Simulation summary

crystal & space group & theory & single-crystal elastic constant C44 [GPa] & Poisson's ratio (Hill) & Vickers hardness (empirical model) [GPa] & longitudinal sound velocity v$_l$ (polycrystalline) [km s⁻¹] & transverse sound velocity v$_t$ of the polycrystalline aggregate [km s⁻¹] & θ$_D$ from elastic constants [K] \\
\hline
GaBNP & P3m1 & MACE-MPA-0 (machine-learned potential) & 44.96 & 0.258 & 9.024 & 6.540 & 3.736 & 537.3 \\